Within harmonic transition-state theory on r²SCAN+rVV10//rev-vdW-DF2, the reaction Rh(cyclo[CH2CH2CHCHCH2CHCHCH])(Cp)* → Rh(Cp)* + cyclo[CH2CH2CHCHCH2CHCHCH]* on Rh(100) (remark: the same calculation in rev-vdW-DF2 missed its lab check on barriers; an adsorbate's ring lies on the surface, and has nearly left its metal; close to its periodic image, so may depend on the cell's size; DFT didn't follow the whole path; an earlier saddle may be higher) is found to have a base-10 logarithm of the forward reaction rate constant in s⁻¹ at 200 °C of 7.6, a base-10 logarithm of the forward reaction rate constant in s⁻¹ at 300 °C of 8.4 and a base-10 logarithm of the forward reaction rate constant in s⁻¹ at 400 °C of 9.0.
*MoOCl₄ → *MoCl₄ + *O on Mo(110) predosed with aluminum to 14.3 atoms nm⁻² (slab area 1.12 × 10⁻¹⁴ cm² per cell) was studied in harmonic transition-state theory on r²SCAN+rVV10//rev-vdW-DF2 (remark: the same calculation in rev-vdW-DF2 missed its lab check on clean surfaces' barriers; it may split as it lands; the saddle has no imaginary mode on a rigid slab; may be too fast, as any rise to the separated fragments isn't counted), where its base-10 logarithm of the forward reaction rate constant in s⁻¹ at 200 °C equals 6.3, its base-10 logarithm of the forward reaction rate constant in s⁻¹ at 300 °C equals 7.4 and its base-10 logarithm of the forward reaction rate constant in s⁻¹ at 400 °C equals 8.2.
the step Al(N(CH₃)₂)L* → AlL* + N(CH₃)₂* (L = N,N'-dimethylacetamidinate) on Al/Ru-terminated RuAl(110) (Me-amd: N,N'-dimethylacetamidinate) was studied in harmonic transition-state theory on rev-vdW-DF2 (remark: this method missed its lab check on barriers), where its base-10 logarithm of the forward reaction rate constant in s⁻¹ at 200 °C equals 5.2, its base-10 logarithm of the forward reaction rate constant in s⁻¹ at 300 °C equals 6.6, its base-10 logarithm of the forward reaction rate constant in s⁻¹ at 400 °C equals 7.5 and its log10 kb (s⁻¹ per site, unit coverages) at 300 °C equals 9.5.
the reaction AlH3(N(CH3)3)* → AlH2(N(CH3)3)* + H* on Al-terminated θ-CuAl2(001) precovered with 1.1 iPr-amd per nm² (1.83 nm² cell, iPr-amd: N,N'-diisopropylacetamidinate) was studied in harmonic transition-state theory on RPBE//rev-vdW-DF2 (remark: the saddle is mainly another motion than the bond's breaking; may be too fast, as any rise to the separated fragments isn't counted), where its base-10 logarithm of the forward reaction rate constant in s⁻¹ at 200 °C equals 7.4, its base-10 logarithm of the forward reaction rate constant in s⁻¹ at 300 °C equals 8.5, its base-10 logarithm of the forward reaction rate constant in s⁻¹ at 400 °C equals 9.3 and its log10 of the reactive sticking coefficient at 300 °C, neglecting site blocking by the layer equals -6.1.
the reaction Hf(cyclo[CCHCHCHCH])(NH)* → Hf(cyclo[CCHCHCHCH])* + NH* on Hf/N-terminated HfN(100) was studied in harmonic transition-state theory on RPBE//rev-vdW-DF2, where its base-10 logarithm of the forward reaction rate constant in s⁻¹ at 200 °C equals -12.4, its base-10 logarithm of the forward reaction rate constant in s⁻¹ at 300 °C equals -8.1, its base-10 logarithm of the forward reaction rate constant in s⁻¹ at 400 °C equals -5.1 and its log10 kb (s⁻¹ per site, unit coverages) at 300 °C equals 7.4.
the reaction Al(EtCp)I* → Al(EtCp)* + I* on Al-terminated NiAl(100) was studied in harmonic transition-state theory on optB88-vdW//rev-vdW-DF2 (remark: the same calculation in rev-vdW-DF2 missed its lab check on barriers; an adsorbate's ring lies on the surface, and has nearly left its metal; close to its periodic image, so may depend on the cell's size), where its base-10 logarithm of the forward reaction rate constant in s⁻¹ at 200 °C equals 10.9, its base-10 logarithm of the forward reaction rate constant in s⁻¹ at 300 °C equals 11.3, its base-10 logarithm of the forward reaction rate constant in s⁻¹ at 400 °C equals 11.5 and its log10 kb (s⁻¹ per site, unit coverages) at 300 °C equals 8.4.
Within harmonic transition-state theory on optB88-vdW//rev-vdW-DF2, the reaction Ta(NH3)(Cp)* → Ta(NH3)* + (Cp)* on N-terminated ε-TaN(10-11) (remark: the same calculation in rev-vdW-DF2 missed its lab check on barriers; the barrier may be far too high, as the path may not begin at the reactant's lowest pose; DFT didn't follow the whole path) is found to have a base-10 logarithm of the forward reaction rate constant in s⁻¹ at 200 °C of 1.6, a base-10 logarithm of the forward reaction rate constant in s⁻¹ at 300 °C of 4.0, a base-10 logarithm of the forward reaction rate constant in s⁻¹ at 400 °C of 5.7 and a log10 kb (s⁻¹ per site, unit coverages) at 300 °C of 8.3.
the dissociation SiH₄* → SiH₃* + H* on the mixed Ru/Si-terminated RuSi(110) surface (CsCl structure) precovered with 3.1 PF₃ per nm² (slab area 0.97 × 10⁻¹⁴ cm² per cell) was studied in harmonic transition-state theory on optB88-vdW//rev-vdW-DF2 (remark: the same calculation in rev-vdW-DF2 missed its lab check on clean surfaces' barriers), where its base-10 logarithm of the forward reaction rate constant in s⁻¹ at 200 °C equals 10.5, its base-10 logarithm of the forward reaction rate constant in s⁻¹ at 300 °C equals 11.0, its base-10 logarithm of the forward reaction rate constant in s⁻¹ at 400 °C equals 11.3, its log10 kb (s⁻¹ per site, unit coverages) at 300 °C equals 9.1 and its log10 of the reactive sticking coefficient at 300 °C, neglecting site blocking by the layer equals 0.0.
the elementary step H₂O* + * → OH* + H* on Ir(100) was studied in harmonic transition-state theory on r²SCAN+rVV10//rev-vdW-DF2 (remark: the same calculation in rev-vdW-DF2 missed its lab check on barriers), where its base-10 logarithm of the forward reaction rate constant in s⁻¹ at 200 °C equals 5.3, its base-10 logarithm of the forward reaction rate constant in s⁻¹ at 300 °C equals 6.5, its base-10 logarithm of the forward reaction rate constant in s⁻¹ at 400 °C equals 7.2, its log10 kb (s⁻¹ per site, unit coverages) at 300 °C equals 2.1 and its log10 of the reactive sticking coefficient at 300 °C equals -2.5.
the reaction CHC(O)CHC(O)O* + O* → CC(O)CHC(O)O* + OH* on the Pt(111) surface was studied in harmonic transition-state theory on optB88-vdW//rev-vdW-DF2 (remark: the same calculation in rev-vdW-DF2 missed its lab check on barriers), where its lg(kf/s⁻¹) at 200 °C, site-normalised, unit coverages equals -1.5, its lg(kf/s⁻¹) at 300 °C, site-normalised, unit coverages equals 1.1, its lg(kf/s⁻¹) at 400 °C, site-normalised, unit coverages equals 2.9 and its log10 kb (s⁻¹ per site, unit coverages) at 300 °C equals 1.7.
the reaction Al(acac)I2* → Al(acac)I* + I* on Al-terminated Ni2Al3(10-11) (acac: acetylacetonate) was studied in harmonic transition-state theory on rev-vdW-DF2 (remark: this method missed its lab check on barriers; no saddle, as the path falls straight to the products), where its base-10 logarithm of the forward reaction rate constant in s⁻¹ at 200 °C equals 12.0, its base-10 logarithm of the forward reaction rate constant in s⁻¹ at 300 °C equals 12.0, its base-10 logarithm of the forward reaction rate constant in s⁻¹ at 400 °C equals 12.1, its log10 kb (s⁻¹ per site, unit coverages) at 300 °C equals 6.4 and its log10 of the reactive sticking coefficient at 300 °C equals 0.0.
the reaction ZrCpCl3* + H* → ZrCpCl2* + HCl* on Al-terminated D023-ZrAl3(110) was studied in harmonic transition-state theory on rev-vdW-DF2 (remark: this method missed its lab check on barriers; the path's real top is probably higher; only an estimate, as no saddle converged), where its lg(kf/s⁻¹) at 200 °C, site-normalised, unit coverages equals -2.2, its lg(kf/s⁻¹) at 300 °C, site-normalised, unit coverages equals 0.5, its lg(kf/s⁻¹) at 400 °C, site-normalised, unit coverages equals 2.4 and its log10 kb (s⁻¹ per site, unit coverages) at 300 °C equals 10.5.
*SiH₄ → *SiH₃ + *H on Ru(0001) predosed with chlorine to 6.9 atoms nm⁻² (slab area 1.02 × 10⁻¹⁴ cm² per cell) was studied in harmonic transition-state theory on rev-vdW-DF2 (remark: this method missed its lab check on clean surfaces' barriers; it may split as it lands), where its base-10 logarithm of the forward reaction rate constant in s⁻¹ at 200 °C equals 11.2, its base-10 logarithm of the forward reaction rate constant in s⁻¹ at 300 °C equals 11.5 and its base-10 logarithm of the forward reaction rate constant in s⁻¹ at 400 °C equals 11.7.
the reaction Al(C2H5)3* → Al(C2H5)2* + C2H5* on Al-terminated γ-TiAl(110) precovered with 8.8 Cl per nm² (slab area 1.37 × 10⁻¹⁴ cm² per cell) was studied in harmonic transition-state theory on r²SCAN+rVV10//rev-vdW-DF2 (remark: the same calculation in rev-vdW-DF2 missed its lab check on clean surfaces' barriers; the surface itself rearranges; the layer rearranges into a lower form than its reference; an adsorbed state may be short-lived; counts from the reactant's rearranged layer; the top may be too high, as its layer is in a higher form than the reactant's; the search may have missed a lower arrangement of the layer; may include a further rebuilding of the surface; the layer is metastable; the slab's lower magnetic state isn't used; may be too fast, as any rise to the separated fragments isn't counted), where its base-10 logarithm of the forward reaction rate constant in s⁻¹ at 200 °C equals 6.6, its base-10 logarithm of the forward reaction rate constant in s⁻¹ at 300 °C equals 7.4 and its base-10 logarithm of the forward reaction rate constant in s⁻¹ at 400 °C equals 8.0.
the reaction AlH(CH3)2* → AlH(CH3)* + CH3* on Al-terminated Al3Ta(110) precovered with 5.7 I per nm² (1.4 nm² cell) was studied in harmonic transition-state theory on RPBE//rev-vdW-DF2 (remark: an adsorbed state may be short-lived; the layer rearranges into a higher form than its reference, and a lower one may exist; only an estimate, as no saddle converged; further bonds break past the saddle), where its base-10 logarithm of the forward reaction rate constant in s⁻¹ at 200 °C equals 4.4, its base-10 logarithm of the forward reaction rate constant in s⁻¹ at 300 °C equals 5.6 and its base-10 logarithm of the forward reaction rate constant in s⁻¹ at 400 °C equals 6.4.
the reaction SiIOC(CH₃)(CHC(CH₃)(O))* ⟶ acac* + SiI* on a NiSi(010) slab terminated by Ni and Si (cell axes ordered b < a < c) (acac: acetylacetonate) was studied in harmonic transition-state theory on rev-vdW-DF2 (remark: this method missed its lab check on barriers), where its base-10 logarithm of the forward reaction rate constant in s⁻¹ at 200 °C equals 12.3, its base-10 logarithm of the forward reaction rate constant in s⁻¹ at 300 °C equals 12.4, its base-10 logarithm of the forward reaction rate constant in s⁻¹ at 400 °C equals 12.4 and its log10 kb (s⁻¹ per site, unit coverages) at 300 °C equals 9.6.
ScI₃* dissociation to ScI₂* and I* on the Al/Sc-terminated Al₃Sc(111) surface at a preadsorbed C₂H₅ coverage of 5.2 nm⁻² (slab area 1.16 × 10⁻¹⁴ cm² per cell) was studied in harmonic transition-state theory on rev-vdW-DF2 (remark: this method missed its lab check on clean surfaces' barriers; the layer rearranges into a higher form than its reference, and a lower one may exist; getting through the layer probably has a higher barrier; only an estimate, as no saddle converged; may be too fast, as any rise to the separated fragments isn't counted), where its base-10 logarithm of the forward reaction rate constant in s⁻¹ at 200 °C equals 0.4, its base-10 logarithm of the forward reaction rate constant in s⁻¹ at 300 °C equals 2.4, its base-10 logarithm of the forward reaction rate constant in s⁻¹ at 400 °C equals 3.9 and its log10 of the reactive sticking coefficient at 300 °C, neglecting site blocking by the layer equals -3.7.
Within harmonic transition-state theory on r²SCAN+rVV10//rev-vdW-DF2, the elementary step SiHI* → SiH* + I* on the Si-terminated (210) surface of HfSi (cell with b < c < a) (remark: the same calculation in rev-vdW-DF2 missed its lab check on barriers) is found to have a base-10 logarithm of the forward reaction rate constant in s⁻¹ at 200 °C of 11.0, a base-10 logarithm of the forward reaction rate constant in s⁻¹ at 300 °C of 11.3, a base-10 logarithm of the forward reaction rate constant in s⁻¹ at 400 °C of 11.5 and a log10 kb (s⁻¹ per site, unit coverages) at 300 °C of 11.2.
Within harmonic transition-state theory on optB88-vdW//rev-vdW-DF2, the reaction Ir(CH2CHCH2)(CH2CCH2)* → Ir(CH2CHCH2)* + CH2CCH2* on Si-terminated IrSi(011) (axes b < a < c) precovered with 15.3 Si per nm² (slab area 1.57 × 10⁻¹⁴ cm² per cell) (remark: the same calculation in rev-vdW-DF2 missed its lab check on clean surfaces' barriers; the surface itself rearranges; the saddle has no imaginary mode on a rigid slab; the layer is metastable; the saddle is mainly another motion than the bond's breaking) is found to have a base-10 logarithm of the forward reaction rate constant in s⁻¹ at 200 °C of 1.6, a base-10 logarithm of the forward reaction rate constant in s⁻¹ at 300 °C of 3.6 and a base-10 logarithm of the forward reaction rate constant in s⁻¹ at 400 °C of 5.0.
Within harmonic transition-state theory on rev-vdW-DF2, the surface reaction between NiCl₂* and Si(CH₃)₃* giving NiCl* and SiCl(CH₃)₃* on nickel (111) (remark: this method missed its lab check on barriers; only an estimate, as no saddle converged) is found to have a lg(kf/s⁻¹) at 200 °C, site-normalised, unit coverages of -5.0, a lg(kf/s⁻¹) at 300 °C, site-normalised, unit coverages of -2.0, a lg(kf/s⁻¹) at 400 °C, site-normalised, unit coverages of 0.0 and a log10 kb (s⁻¹ per site, unit coverages) at 300 °C of 5.6.
the formation of SiClN(CH₃)₂* and Cl* from adsorbed SiCl₂N(CH₃)₂ on (010)-oriented ScSi with Sc/Si surface termination (Miller indices for c < a < b) was studied in harmonic transition-state theory on optB88-vdW//rev-vdW-DF2 (remark: the same calculation in rev-vdW-DF2 missed its lab check on barriers; the saddle has no imaginary mode on a rigid slab), where its base-10 logarithm of the forward reaction rate constant in s⁻¹ at 200 °C equals 12.4, its base-10 logarithm of the forward reaction rate constant in s⁻¹ at 300 °C equals 12.4, its base-10 logarithm of the forward reaction rate constant in s⁻¹ at 400 °C equals 12.4 and its log10 kb (s⁻¹ per site, unit coverages) at 300 °C equals 7.6.
Within harmonic transition-state theory on RPBE//rev-vdW-DF2, the reaction SiCl2CH3* → SiClCH3* + Cl* on Si/Ti-terminated C54-TiSi2(131) (axes a < b < c) is found to have a base-10 logarithm of the forward reaction rate constant in s⁻¹ at 200 °C of 12.2, a base-10 logarithm of the forward reaction rate constant in s⁻¹ at 300 °C of 12.3, a base-10 logarithm of the forward reaction rate constant in s⁻¹ at 400 °C of 12.4 and a log10 kb (s⁻¹ per site, unit coverages) at 300 °C of 7.2.
Within harmonic transition-state theory on optB88-vdW//rev-vdW-DF2, CH₂C(CH)O* → CH₂C(C)O* + H* on Al/Cu-terminated η2-CuAl(001) (axes b < c < a) (remark: the same calculation in rev-vdW-DF2 missed its lab check on barriers) is found to have a base-10 logarithm of the forward reaction rate constant in s⁻¹ at 200 °C of -1.4, a base-10 logarithm of the forward reaction rate constant in s⁻¹ at 300 °C of 1.2, a base-10 logarithm of the forward reaction rate constant in s⁻¹ at 400 °C of 3.0 and a log10 kb (s⁻¹ per site, unit coverages) at 300 °C of 4.2.
Within harmonic transition-state theory on optB88-vdW//rev-vdW-DF2, the Rh(CH₂CHCH₂)(CO)₂* → Rh(CH₂CHCH₂)(CO)* + CO* step on a mixed Al/Rh-terminated RhAl(110) slab carrying 4.0 co-adsorbed Al(CH₃) per nm² (slab area 1.01 × 10⁻¹⁴ cm² per cell) (remark: the same calculation in rev-vdW-DF2 missed its lab check on clean surfaces' barriers; an adsorbed state may be short-lived) is found to have a base-10 logarithm of the forward reaction rate constant in s⁻¹ at 200 °C of 12.4, a base-10 logarithm of the forward reaction rate constant in s⁻¹ at 300 °C of 12.5 and a base-10 logarithm of the forward reaction rate constant in s⁻¹ at 400 °C of 12.6.